Calculations on Fe3IrF12 (space group R-3c) with r2SCAN+U yield a D_calc of 4.91 g cm⁻³ and an energy relative to competing phases of 8 meV per atom.
Calculations on open-framework Si (Si24) (space group Cmcm) with LAK yield a D_calc of 2.13 g cm⁻³ and an energy relative to competing phases of 123 meV per atom. In the lab, it shows a density of 2.163 g/cm³ (Si24).
With r2SCAN meta-GGA, we obtain for Fe2IrSi (space group R-3m, #166) a D_calc of 11.32 g cm⁻³, an energy relative to competing phases of 26 meV per atom, a cohesion energy of 5.65 eV atom⁻¹ and a N(EF) of 0.51 per eV per atom.
Calculations on FeSn(BO3)2 (space group R-3, #148) with r2SCAN+U yield a D_calc of 4.92 g cm⁻³ and an energy relative to competing phases of -24 meV per atom.
Calculations on SrPtSn3 (space group I4mm, #107) with DFT (PBE) yield a D_calc of 7.85 g cm⁻³, an energy relative to competing phases of -19 meV per atom, a cohesion energy of 3.93 eV atom⁻¹ and a N(EF) of 0.36 per eV per atom.
Calculations on Mn2PtTe3I2 (space group P-3m1) with r2SCAN+rVV10 yield a D_calc of 6.93 g cm⁻³, an energy relative to competing phases of 17 meV per atom, a cohesion energy of 3.52 eV atom⁻¹ and a N(EF) of 0.15 per eV per atom.
Calculations on Ti2SnGeO6 (space group R3, #146) with r2SCAN+rVV10 yield a D_calc of 4.41 g cm⁻³ and a cohesion energy of 5.98 eV atom⁻¹.
With r2SCAN meta-GGA, we obtain for Li3ScZn4 (space group I-42d, #122) a D_calc of 4.53 g cm⁻³, an energy relative to competing phases of 26 meV per atom, a cohesion energy of 2.06 eV atom⁻¹ and a N(EF) of 0.38 per eV per atom.
With r2SCAN meta-GGA, we obtain for MoOsSi (space group Pnma, #62) (spin polarization neglected) a D_calc of 12.28 g cm⁻³, a cohesion energy of 6.41 eV atom⁻¹ and a N(EF) of 0.656 per eV per atom.
Calculations on NaInP2 (space group P2_1, #4) with r2SCAN+rVV10 yield a D_calc of 3.30 g cm⁻³, an energy relative to competing phases of 92 meV per atom and a cohesion energy of 3.06 eV atom⁻¹.
Calculations on NiMnF4 (space group I4_1md, #109) with r2SCAN meta-GGA yield a D_calc of 4.38 g cm⁻³, an energy relative to competing phases of 5 meV per atom and a cohesion energy of 4.47 eV atom⁻¹.
Calculations on double perovskite Ba2NiMoO6 (space group Fm-3m) with r2SCAN meta-GGA yield a D_calc of 6.69 g cm⁻³, an energy relative to competing phases of -24 meV per atom and a cohesion energy of 5.66 eV atom⁻¹.